We ran r²SCAN+U on I8NpSn2Tl (P2/m) and found that its Tl-site Vzz is 5.41 ×10²¹ V/m², its asymmetry parameter η of the Tl EFG tensor is 0.71, its Sn-site Vzz is -3.05 ×10²¹ V/m² and its asymmetry parameter η of the Sn EFG tensor is 0.47.
When Ba6Ge2NO (P21/c) is calculated with r²SCAN+rVV10, the Ba-5d N(EF) per eV per Ba atom is 0.32, the Ge-4s N(EF) per eV per Ge atom is 0.010, the Ge-4p N(EF) per eV per Ge atom is 2.38, the O-2p N(EF) per eV per O atom is 0.023 and the N-2p N(EF) per eV per N atom is 0.16.
When Au3Ba2Sr2 (I213) is calculated with DFT-r2SCAN, the shear modulus G is 9.2 GPa, the tensile modulus is 24.9 GPa, the negative ratio of transverse to axial strain is 0.35, the mass density is 7.21 g cm⁻³, the bulk modulus (K) is 28.4 GPa and the universal anisotropy index (5G_V/GR + KV/KR − 6) is 1.6.
When CeNSbZn (P4/nmm) is calculated with DFT-r2SCAN, the valence-band separation Ev1 − Ev2 is 0.00 eV.
We ran DFT-r2SCAN on Sc3Pt (Pnma) and found that its computed band-gap energy is 0.00 eV.
When C11H9N3O4 (P21/m) is calculated with r²SCAN+rVV10, the elastic constant C46 is -0.3 GPa.
When InMnPd3 (C2/c) is calculated with DFT-r2SCAN, the cell volume per atom is 15.9 A^3/atom.
When AlIr2TiY (I-4m2) is calculated with DFT-r2SCAN, the electronic density of states N(EF) with SO coupling is 0.63 per eV per atom and the cohesive energy Ec including the spin-orbit interaction is 5.99 eV/atom.
When B2NiRh5Zn2 (P4/mbm) is calculated with DFT-r2SCAN, the local magnetic moment on Ni is 1.00 Bohr magnetons.
When CRh3Sc (Pm-3m) is calculated with DFT-r2SCAN, the Sc-3d N(EF) per eV per Sc atom is 0.004, the Rh-4d N(EF) per eV per Rh atom is 0.13 and the C-2p N(EF) per eV per C atom is 0.015.
We ran r²SCAN+rVV10 on Ba5Mg2Sb5F (Cmcm) and found that its heat of formation is -1.51 eV/atom.
When GaIrMnZn (F-43m) is calculated with DFT-r2SCAN, the local magnetic moment on Mn is 3.76 Bohr magnetons, the local magnetic moment on Ir is 0.11 Bohr magnetons, the local magnetic moment on Zn is -0.04 Bohr magnetons and the local magnetic moment on Ga is -0.06 Bohr magnetons.